Simulation summary

Calculations on rhombohedral RhKF6 in R-3, No. 148 with PBEsol+SOC yield a DOS within ~0.2 eV of E_F of 0.752 states/eV per atom, a maximum local spin moment of 1.135 Bohr magnetons and a maximum on-site orbital magnetic moment (absolute value) of 0.205 Bohr magnetons.

With r2SCAN, we obtain for NbCo2Cu3Al2 in P3m1 a DOS within ~0.2 eV of E_F of 0.647 states/eV per atom.

Calculations on orthorhombic Ag4Au5Pd in Cmmm, No. 65 with HSEsol yield a DOS within ~0.2 eV of E_F of 0.212 states/eV per atom.

Calculations on monoclinic Pt4Co2Ni2Fe in Cm, No. 8 with BEEF-vdW yield a DOS within ~0.2 eV of E_F of 1.000 states/eV per atom, a spin polarisation of the electronic states near the Fermi level of -56.72 % and a maximum local spin moment of 2.944 Bohr magnetons.

With LDA, we obtain for orthorhombic TaAl2C2 in Immm, No. 71 (external pressure of 4.5 GPa) a DOS within ~0.2 eV of E_F of 0.420 states/eV per atom.

With r2SCAN, we obtain for tetragonal CuLa3N3 in P4/mmm, No. 123 a DOS within ~0.2 eV of E_F of 0.206 states/eV per atom, a G_VRH of 63.09 GPa, a VRH-averaged elastic modulus E of 161.2 GPa, a stiffness matrix element C11 of 199.7 GPa, a stiffness matrix element C12 of 79.12 GPa and a stiffness matrix element C13 of 66.25 GPa.

Calculations on orthorhombic Ga2B3As3Sb2 in Imm2, No. 44 with SG4 yield a DOS within ~0.2 eV of E_F of 0.092 states/eV per atom.

With LDA, we obtain for Co6N in P-31m a DOS within ~0.2 eV of E_F of 1.294 states/eV per atom, a spin polarisation of the electronic states near the Fermi level of -49.21 % and a maximum local spin moment of 1.217 Bohr magnetons.

With r2SCAN, we obtain for Y4RhTe3 in Cmmm a DOS within ~0.2 eV of E_F of 0.669 states/eV per atom.

Calculations on monoclinic La4SbP2Te in P2/m, No. 10 with optB88-vdW yield a DOS within ~0.2 eV of E_F of 0.352 states/eV per atom.

With PBEsol, we obtain for tetragonal Ni2TiTa in P4/mmm, No. 123 a DOS within ~0.2 eV of E_F of 1.350 states/eV per atom and a Fermi velocity averaged over the Fermi surface of 3.014 10⁵ m/s.

Calculations on tetragonal SnInCo2Ir2Hf2 in P-4m2, No. 115 with PBEsol yield a DOS within ~0.2 eV of E_F of 0.711 states/eV per atom, a spin polarisation of the electronic states near the Fermi level of -14.43 % and a maximum local spin moment of 1.029 Bohr magnetons.

Calculations on trigonal ordered TiS1.5Te0.5 in P3m1, No. 156 (external pressure of 4 GPa) with optB88-vdW yield a DOS within ~0.2 eV of E_F of 0.366 states/eV per atom.

Calculations on La2Lu2Ge2O in I4/mmm with LDA+U yield a DOS within ~0.2 eV of E_F of 0.973 states/eV per atom.

Calculations on monoclinic Al4CoTa2 in Cm, No. 8 with MS-PBEl yield a DOS within ~0.2 eV of E_F of 0.394 states/eV per atom, a spin polarisation of the electronic states near the Fermi level of -4.17 % and a maximum local spin moment of 1.391 Bohr magnetons.

With TM, we obtain for Zr3Ru2Cu in P4/mmm a DOS within ~0.2 eV of E_F of 0.611 states/eV per atom.

With mBEEF, we obtain for rhombohedral Ga2InBSb4 in R3m, No. 160 a DOS within ~0.2 eV of E_F of 0.061 states/eV per atom.

Calculations on Co4PtNi in P-6m2 with PBEsol yield a DOS within ~0.2 eV of E_F of 0.776 states/eV per atom, a spin polarisation of the electronic states near the Fermi level of -57.58 %, a G_VRH of 116.7 GPa, a VRH-averaged elastic modulus E of 301.3 GPa, a stiffness matrix element C11 of 424.1 GPa and a stiffness matrix element C12 of 168.7 GPa.

With PBEsol, we obtain for tetragonal ZnRuSr2O6 in I4/m, No. 87 a DOS within ~0.2 eV of E_F of 0.433 states/eV per atom, a spin polarisation of the electronic states near the Fermi level of 93.22 %, a stiffness matrix element C11 of 224.4 GPa, a stiffness matrix element C12 of 86.76 GPa, a stiffness matrix element C13 of 122.4 GPa and a stiffness matrix element C33 of 217.9 GPa.

Calculations on PtCu5Al4 in P3m1 (-3.6% biaxial strain in the (0001) plane) with TM (remark: doubtful) yield a DOS within ~0.2 eV of E_F of 0.308 states/eV per atom.

Calculations on 4H-elemental silver in P63/mmc, No. 194 (-3% [0001] uniaxial strain) with LDA yield a DOS within ~0.2 eV of E_F of 0.279 states/eV per atom and a Fermi velocity averaged over the Fermi surface of 13.42 10⁵ m/s.

With PBEsol, we obtain for trigonal Hf4Si2CN in P-3m1, No. 164 a DOS within ~0.2 eV of E_F of 0.330 states/eV per atom, a G_VRH of 113.6 GPa, a VRH-averaged elastic modulus E of 282.0 GPa, a stiffness matrix element C11 of 299.1 GPa, a stiffness matrix element C12 of 98.11 GPa and a stiffness matrix element C13 of 131.2 GPa.

Calculations on tetragonal CuCo2Zr3 in P4/mmm, No. 123 with TM yield a DOS within ~0.2 eV of E_F of 1.023 states/eV per atom.

With r2SCAN, we obtain for cubic ZnV3 in Pm-3m, No. 221 a DOS within ~0.2 eV of E_F of 0.796 states/eV per atom, a Fermi velocity averaged over the Fermi surface of 3.238 10⁵ m/s, a spin polarisation of the electronic states near the Fermi level of -9.95 % and a maximum local spin moment of 0.494 Bohr magnetons.

Calculations on TiTa2Nb4 in C2/m with PBEsol yield a DOS within ~0.2 eV of E_F of 1.470 states/eV per atom.

With BEEF-vdW, we obtain for cubic AlW2Ta in Fm-3m, No. 225 a DOS within ~0.2 eV of E_F of 0.994 states/eV per atom and a Fermi velocity averaged over the Fermi surface of 4.008 10⁵ m/s.

With r2SCAN, we obtain for trigonal Mo2NbSe2Te4 in P3m1, No. 156 a DOS within ~0.2 eV of E_F of 0.497 states/eV per atom.

With r2SCAN+SOC, we obtain for monoclinic Hg5S2Se2Te in C2/m, No. 12 a DOS within ~0.2 eV of E_F of 0.318 states/eV per atom.

Calculations on rhombohedral ZnHg2PbTe4 in R3m, No. 160 with LDA yield a DOS within ~0.2 eV of E_F of 0.359 states/eV per atom.

With MS-PBEl, we obtain for cubic SnV6Sb in Pm-3, No. 200 (remark: doubtful: the cells may be in different spin or electronic states, so their differences needn't come from the stated change) a DOS within ~0.2 eV of E_F of 1.004 states/eV per atom.

Calculations on cubic BiSnCaBaO6 in F-43m, No. 216 (lattice fixed to that of BaSrSnBiO6) with WC yield a DOS within ~0.2 eV of E_F of 0.109 states/eV per atom.

With r2SCAN, we obtain for BaCuTe2 in P4/nmm (+0.5% biaxial strain in the (001) plane) a DOS within ~0.2 eV of E_F of 0.232 states/eV per atom, an E_strain of 0.484 meV per atom and an average in-plane stress (tensile positive) of 0.432 GPa.